Simulation summary

Task: estimate the optB88-vdW//r²SCAN+rVV10 result for tricarbonyl(trimethylenemethane)ruthenium adsorbed on monoclinic HfO₂(-111) chlorinated to 2.3 Cl/nm² at terminal sites and 6.9 Cl/nm² at bridging sites (1.31 nm² cell) (remark: not checked against measurements; includes the strain of a crowded layer).
Answer: non-dissociative adsorption energy (negative if bound) -0.62 eV

Task: estimate the HSE06-D3(BJ)//r²SCAN+rVV10 result for (1,3-cyclohexadiene)(methylcyclopentadienyl)iridium adsorbed on a full inhibitor layer of (dimethylamino)trimethylsilane (bound by SiMe3(NMe2) + H* → SiC3H9* + C2H7N; 0.7 per nm²) on methylated amorphous SiO2 (a model of SiOCH), with 2.8 Si-CH3 and 1.4 OH per nm² (1.45 nm² cell) (remark: not checked against measurements; one patch of a glass that a learned potential made; the slab may have a lower form).
Answer: non-dissociative adsorption energy (negative if bound) -0.79 eV

Task: estimate the r²SCAN+rVV10 result for bis(ethylcyclopentadienyl)ruthenium adsorbed on a full inhibitor layer of (dimethylamino)trimethylsilane (bound by SiMe3(NMe2) + H* → SiC3H9* + C2H7N; 3.3 per nm²), less one molecule per cell, on Si₀.₅Ge₀.₅(100) with OH on each dimer's Si and H on its Ge, on alternate sides of the row (1.22 nm² cell) (remark: not checked against measurements; one random arrangement of the alloy).
Answer: non-dissociative adsorption energy (negative if bound) -0.93 eV

Task: estimate the r²SCAN+rVV10 result for tricarbonyl(1,3-cyclohexadiene)ruthenium adsorbed on a full inhibitor layer of pyridine (bound by pyridine → C5H4N* + ½ H2; 4.7 per nm²) on clean copper (111) surface (1.48 nm² cell) (remark: not checked against measurements).
Answer: non-dissociative adsorption energy (negative if bound) -0.45 eV

Q: What does optB88-vdW//r²SCAN+rVV10 give for bis(ethylcyclopentadienyl)ruthenium adsorbed on a full inhibitor layer of (dimethylamino)trimethylsilane (bound by SiMe3(NMe2) → SiC4H12N* + CH3*; 1.1 per nm²) on bare WC(0001), ending in W (0.88 nm² cell) (remark: not checked against measurements; crowded by its periodic images)?
A: The non-dissociative adsorption energy (negative if bound) is -1.19 eV.

Q: What does r²SCAN+rVV10 give for Mo(CO)6 adsorbed on a full inhibitor layer of hexanethiol (bound by HexSH → C6H13S* + ½ H2; 5.9 per nm²), less one molecule per cell, on clean molybdenum (110) surface (1.54 nm² cell) (remark: not checked against measurements; the reference layer relaxed to a lower form)?
A: The non-dissociative adsorption energy (negative if bound) is -0.51 eV.

Q: What does optB88-vdW//r²SCAN+rVV10 give for HfCl4 adsorbed on a full inhibitor layer of 3-hexyne (bound by hexyne + H* → C6H11*; 2.7 per nm²), less one molecule per cell, on W native oxide, modeled as a-WO₃ with 4.1 OH/nm² (1.46 nm² cell) (remark: not checked against measurements; one patch of a glass that a learned potential made; the adsorbed precursor has a lower state, perhaps behind a barrier)?
A: The non-dissociative adsorption energy (negative if bound) is -1.08 eV.

Q: What does rev-vdW-DF2//r²SCAN+rVV10 give for MoO2Cl2 adsorbed on a full inhibitor layer of butylphosphonic acid (bound by BuPO3H2 → PC4H10O3* + ½ H2; 5.4 per nm²) on clean cobalt (0001) surface (1.47 nm² cell) (remark: not checked against measurements)?
A: The non-dissociative adsorption energy (negative if bound) is -0.37 eV.

Task: estimate the RPBE//r²SCAN+rVV10 result for H2O adsorbed on a full inhibitor layer of 1-octanethiol (bound by OctSH → C8H17S* + ½ H2; 5.7 per nm²) on clean ruthenium (0001) surface (1.57 nm² cell) (remark: r2SCAN+rVV10 missed its lab check on layers' densities and losses).
Answer: non-dissociative adsorption energy (negative if bound) 0.58 eV

Q: What does ωB97M-V//r²SCAN+rVV10 give for tetrakis(dimethylamido)zirconium adsorbed on a full inhibitor layer of acetic acid (bound by AcOH + OH* → C2H3O2* + H2O; 4.5 per nm²) on hydroxylated monoclinic ZrO₂ (-111) surface with a bridging OH density of 4.5 nm⁻² (1.33 nm² cell) (remark: not checked against measurements)?
A: The non-dissociative adsorption energy (negative if bound) is -1.14 eV.

Q: What does optB88-vdW//r²SCAN+rVV10 give for H2 adsorbed on a full inhibitor layer of 3-hexyne (bound by hexyne → C6H9* + H*; 2.6 per nm²) on bare C54-TiSi2(001) (1.57 nm² cell) (remark: r2SCAN+rVV10 missed its lab check on layers' densities and losses; the slab has a lower form)?
A: The non-dissociative adsorption energy (negative if bound) is -0.07 eV.

Q: What does optB88-vdW//r²SCAN+rVV10 give for bis(ethylcyclopentadienyl)ruthenium adsorbed on a full inhibitor layer of butanethiol (bound by BuSH + NH2* → C4H9S* + NH3; 3.4 per nm²) on silicon (100)-(2×1) surface in which every dimer carries one NH₂ group and one hydrogen atom (NH₂ always on the same side of the row) (1.18 nm² cell) (remark: not checked against measurements)?
A: The non-dissociative adsorption energy (negative if bound) is -0.90 eV.

Task: estimate the r²SCAN+rVV10 result for MoCl5 adsorbed on a full inhibitor layer of butanethiol (bound by BuSH + OH* → C4H9S* + H2O; 5.8 per nm²) on (0001)-oriented hexagonal La₂O₃ with a hydroxyl-terminated surface carrying 10.0 OH sites per nm² (1.20 nm² cell) (remark: not checked against measurements; the slab has a lower form; the surface has many forms, and lower ones may exist).
Answer: non-dissociative adsorption energy (negative if bound) -0.53 eV

Task: estimate the rev-vdW-DF2//r²SCAN+rVV10 result for H2O adsorbed on a full inhibitor layer of butylamine (bound by BuNH2 → C4H10N* + ½ H2; 6.1 per nm²) on clean tungsten (110) surface (1.48 nm² cell) (remark: r2SCAN+rVV10 missed its lab check on layers' densities and losses).
Answer: non-dissociative adsorption energy (negative if bound) -0.10 eV

Task: estimate the optB88-vdW//r²SCAN+rVV10 result for tetrakis(dimethylamido)hafnium adsorbed on clean rhodium (111) surface (0.99 nm² cell) (remark: not checked against measurements; crowded by its periodic images; its electronic state is in doubt; r2SCAN+rVV10's magnetism here may be an artefact).
Answer: non-dissociative adsorption energy (negative if bound) -3.33 eV

Task: estimate the ωB97M-V//r²SCAN+rVV10 result for HfCl4 adsorbed on a full inhibitor layer of aniline (bound by aniline → aniline*; 0.9 per nm²) on amorphous Al₂O₃ surface with 7.2 F atoms per nm² (1.11 nm² cell) (remark: not checked against measurements; one patch of a glass that a learned potential made; the slab has a lower form).
Answer: non-dissociative adsorption energy (negative if bound) -1.55 eV

Q: What does HSE06-D3(BJ)//r²SCAN+rVV10 give for (cyclopentadienyl)tris(dimethylamido)hafnium adsorbed on β-Si₃N₄(0001) surface terminated with 6.0 Si-H and 6.0 NH groups per nm² (1.50 nm² cell) (remark: not checked against measurements)?
A: The non-dissociative adsorption energy (negative if bound) is -0.92 eV.

Task: estimate the rev-vdW-DF2//r²SCAN+rVV10 result for MoCl5 adsorbed on a full inhibitor layer of octylphosphonic acid (bound by OctPO3H2 → PC8H18O3* + ½ H2; 5.0 per nm²), less one molecule per cell, on bare TiN(100) (1.78 nm² cell) (remark: not checked against measurements; the adsorbed precursor is ionized, so this holds only at about one per cell).
Answer: non-dissociative adsorption energy (negative if bound) -1.25 eV

Task: estimate the HSE06-D3(BJ)//r²SCAN+rVV10 result for MoF6 adsorbed on 4H-SiC(0001) surface with each outermost Si atom capped by a single H (0.98 nm² cell) (remark: not checked against measurements; an electron probably moves on adsorption; on the hexagonally stacked one of this polytype's two terraces).
Answer: non-dissociative adsorption energy (negative if bound) -0.31 eV

Task: estimate the HSE06-D3(BJ)//r²SCAN+rVV10 result for tetrakis(dimethylamido)hafnium adsorbed on a full inhibitor layer of butylphosphonic acid (bound by BuPO3H2 → PC4H10O3* + H*; 2.8 per nm²) on wurtzite CoO(0001) with 5.7 bridging OH per nm² (a model of cobalt's native oxide) (1.40 nm² cell) (remark: not checked against measurements).
Answer: non-dissociative adsorption energy (negative if bound) -1.01 eV

Q: What does ωB97M-V//r²SCAN+rVV10 give for tetrakis(dimethylamido)hafnium adsorbed on Ge(100)-(2×1), with one H on each dimer atom (1.28 nm² cell) (remark: not checked against measurements)?
A: The non-dissociative adsorption energy (negative if bound) is -0.81 eV.

Task: estimate the r²SCAN+rVV10 result for tricarbonyl(trimethylenemethane)ruthenium adsorbed on a full inhibitor layer of butanethiol (bound by BuSH + OH* → C4H9S* + H2O; 4.1 per nm²), less one molecule per cell, on amorphous MoO3 with 4.1 OH per nm² (a model of molybdenum's native oxide) (1.46 nm² cell) (remark: not checked against measurements; one patch of a glass that a learned potential made).
Answer: non-dissociative adsorption energy (negative if bound) -0.77 eV

Task: estimate the ωB97M-V//r²SCAN+rVV10 result for H2 adsorbed on amorphous Ta₂O₅ with adsorbed O-MoO₂(acac)* (OH density 4.7 per nm²) from the reaction of MoO₂(acac)2 with O-H* that releases acetylacetone (1.27 nm² cell) (remark: not checked against measurements; one patch of a glass that a learned potential made; the precursor's own reaction is doubtful; the reference surface relaxed to a lower form; the slab has a lower form).
Answer: non-dissociative adsorption energy (negative if bound) -0.14 eV

Task: estimate the rev-vdW-DF2//r²SCAN+rVV10 result for MoCl5 adsorbed on a full inhibitor layer of butanethiol (bound by BuSH → C4H9S* + H*; 4.4 per nm²) on clean NiSi(010) (Pnma setting, b the shortest axis) (1.13 nm² cell) (remark: not checked against measurements; the adsorbed precursor is ionized, so this holds only at about one per cell; the slab has a lower form).
Answer: non-dissociative adsorption energy (negative if bound) -1.30 eV